{"compound": "bare Ru(0001)", "system": "band of the symmetric stretch of H bonded to B and Ru (the higher in wavenumber of 2 such; one mode per cell) at the reacting site after the step BH3 → BH2* + H*, 1.0 nm² cell", "method": "r2SCAN+rVV10", "remark": "not checked against measurements; the product may have lower forms", "infrared intensity (per cell, field normal to the surface) [km/mol]": 0.0}
{"compound": "Cl interstitial in an amorphous Ga-Zn mixed oxide (Ga:Zn = 5:1 by moles of metal)", "system": "avg. over sites", "method": "HSE06 + transition-state theory with r2SCAN prefactors", "remark": "a learned potential made the glass; not checked against measurements; a lower hop is often missed; one hop doesn't show how mobile it is", "log10 of the lowest-barrier hop's rate per second (charge -1, Cl moves to another place, at 100 °C)": -3.3, "log10 of the lowest-barrier hop's rate per second (charge -1, Cl moves to another place, at 250 °C)": 1.4, "log10 of the lowest-barrier hop's rate per second (charge -1, Cl moves to another place, at 400 °C)": 4.1}